DFT results

Within r2SCAN, MgV₄S₈ in F4̄3m, #216 is found to have a calculated maximum gap around the Fermi energy of 0.730 eV and a calculated ε(lowest unoccupied) − ε(highest occupied) of 0.730 eV.

Within PBEsol, Ta₃WRu₂ in Imma, #74 is found to have a lowest optical phonon frequency at Γ (imaginary shown as negative) of 96.19 cm-1.